- reaction Si(O)H₂(g) + e⁻ → SiH₂(g) + O⁻(g): ωB97M-V//ωB97X-D3(BJ) (remark: not checked against measurements) Eth (thermochemical, 0 K) 4.72 eV
- gas-phase dissociative ionization e⁻ + SiCpMe → SiMe⁺ + Cp + 2 e⁻: PBE0-D3(BJ)//ωB97X-D3(BJ) (remark: not checked against measurements) Eth (thermochemical, 0 K) 10.12 eV